When zinc at the tungsten position in hexagonal WC (P-6m2) is calculated with r²SCAN (remark: not checked against measurements), the heat of solution of zinc (references: bulk Zn and bulk W) is 4.81 eV.
When Fe on Ga's site next to Mg on Ga's site in beta-Ga2O3 (C2/m) (charge 0, spin 2, on the Ga site with 6 O at a mean 2.00 Å and the Ga site with 6 O at a mean 2.00 Å, about C1 symmetry, nucleus: O with 2 Ga at 1.83 to 1.84 Å and 1 Fe at 1.97 Å, 1.97 Å from the atom with the most spin) is calculated with HSE, the integrated p spin density inside the atomic PAW sphere is 0.107 electrons.
We ran r2SCAN ΔSCF on HSE06 geometries on an O atom (bonded to 2 Si at 1.62 Å with an angle of 132°; 3.2 Å from the defect's centre; 4.8 Å into the amorphous SiO2 from the other interface) at interstitial H (charge -1; 3.8 Å into the amorphous SiO2 from the interface) in a stack of SiO2 on Si(001) (model 2) (remark: atoms' shifts narrowly missed their lab check; one small model of the interface) and found that its O 1s core-level shift relative to the same atom in the defect-free structure is -0.51 eV.
When an O atom (of a hydroxyl; neighbours Zn at 2.08 Å (which has 5 O), In at 2.10 Å (5 O), Zn at 2.22 Å (4 O); H at 1.016 Å; 1.02 Å from the defect) at interstitial H (charge -1; as a hydroxyl; nearest metals Zn at 2.2 Å, In at 2.4 Å, Zn at 2.4 Å, Zn at 2.7 Å and Zn at 3.0 Å) in amorphous multicomponent oxide with In, Ga and Zn cations in a mole ratio of 1:1:2 is calculated with HSE06 on r2SCAN geometries (remark: such values missed their lab check; a learned potential made the glass; it may ionize in a larger cell; metals trap two of the electrons, and in HSE06 such forms are almost never as stable as charge +1), the nuclear quadrupole coupling constant C_Q of ¹⁷O is 5.36 MHz and the EFG asymmetry parameter η is 0.49.